Calculated properties

Crystal, Case, Theory, Remark, Result
amorphous-phase InGaZnO4, "Zn atom (with a share of the trapped electrons; neighbours O at 1.92, 1.96 and 2.01 Å; nearest metal In at 2.63 Å; 2.15 Å from the defect) at an O vacancy holding one H (charge -1; as H on metal; the missing O was bonded to 2 In and 1 Zn; nearest metals In at 1.9 Å, Zn at 2.2 Å, In at 2.2 Å, Ga at 3.3 Å and Ga at 3.6 Å)", DFT (r2SCAN), "such values missed their lab check; a learned potential made the glass; it may ionize in a larger cell; metals trap two of the electrons, and in HSE06 such forms are almost never as stable as charge +1; includes a lasting rearrangement of the glass", electric quadrupole interaction constant C_Q(⁶⁷Zn) -16.0 MHz; η (EFG) 0.59
(101)-oriented α-cristobalite SiO2 with a single-silanol surface concentration of 4.9 × 10¹⁴ cm⁻², "C atom (in C2H7AlN; bonded to 3 H and C) of the adsorbed product of the step O-AlEt2* + NH3 → O-AlEt(NH2)* + C2H6 (earlier: AlEt3 monomer binds at O-H and loses Et as C2H6), coverage 0.61 per nm²", r2SCAN ΔSCF on r2SCAN+rVV10 geometries, not checked against measurements; the product may have lower forms, C 1s core-level shift with respect to C bound to 3 H and one C in gas-phase triethylaluminum -0.60 eV; initial-state part of the C 1s shift (relative to C bonded to 3 H and C in gaseous AlEt3) -0.01 eV; final-state (screening) part of the C 1s shift (relative to C bonded to 3 H and C in gaseous AlEt3) -0.59 eV